Simulation summary

Al2(B3O7)(OH) [Pnma, #62], (100) facet, top layer H (out of O3H), then O, 2 Al, 2 O, 3 O (out of O3H) and 2 O / DFT-r2SCAN / E − E_VBM of occupied surface states: 0.43 eV / directionally averaged tensile surface stress: -0.5 N/m
Ca5Al2Si3O14(10-1) surface [C2/c, #15], top layer Si, then CaO / DFT-r2SCAN / E − E_VBM of occupied surface states: 0.47 eV / depth of empty surface states below the conduction band minimum: 0.75 eV / directionally averaged tensile surface stress: 0.3 N/m
PbZr3O7 [P21/m], (001) surface, ending in O over O and Zr / DFT-r2SCAN / E − E_VBM of occupied surface states: 0.11 eV / directionally averaged tensile surface stress: 2.6 N/m
CaY2Te2Se2(10-1) surface [P2/m, #10], top layer a half layer of YSe2, then Te / r²SCAN+rVV10 / E − E_VBM of occupied surface states: 0.49 eV / directionally averaged tensile surface stress: 0.7 N/m
alpha-CsCl [Pm-3m], (211) surface, ending in CsCl over CsCl / r²SCAN+rVV10 / E − E_VBM of occupied surface states: 0.19 eV / directionally averaged tensile surface stress: 0.2 N/m
La2CrN4 (lanthanum chromium nitride) [Pnma, #62], (101) facet, top layer 2 N, then La / DFT-r2SCAN / E − E_VBM of occupied surface states: 0.20 eV / depth of empty surface states below the conduction band minimum: 0.32 eV / directionally averaged tensile surface stress: 0.5 N/m
ZnAl10O16 [R3m], (11-20) surface, ending in half a plane of Al4O8 over ZnAl6O8 / DFT-r2SCAN / E − E_VBM of occupied surface states: 0.21 eV / depth of empty surface states below the conduction band minimum: 0.88 eV / directionally averaged tensile surface stress: 0.3 N/m
Y3VO5(OH)3(10-1) surface [P2_1/m, #11], top layer Y, then O3H2 / r²SCAN+U / E − E_VBM of occupied surface states: 0.33 eV / directionally averaged tensile surface stress: 0.8 N/m
AlSiCN(11-20) surface [P3m1, #156], top layer AlSiCN, then AlSiCN / DFT-r2SCAN / E − E_VBM of occupied surface states: 0.38 eV / depth of empty surface states below the conduction band minimum: 1.03 eV / directionally averaged tensile surface stress: -0.8 N/m
La2Si3O9(100) surface [C2/m, #12], top layer O, then LaO / DFT-r2SCAN / E − E_VBM of occupied surface states: 0.32 eV / depth of empty surface states below the conduction band minimum: 0.39 eV / directionally averaged tensile surface stress: 1.5 N/m
LiLa2SbO6(10-1) surface [P2_1/c, #14], top layer O, then O / DFT-r2SCAN / E − E_VBM of occupied surface states: 0.14 eV / depth of empty surface states below the conduction band minimum: 0.95 eV / directionally averaged tensile surface stress: 0.7 N/m
14H-SiC(11-20) surface, top layer SiC, then SiC / DFT-r2SCAN / E − E_VBM of occupied surface states: 0.46 eV / depth of empty surface states below the conduction band minimum: 0.72 eV / directionally averaged tensile surface stress: -1.1 N/m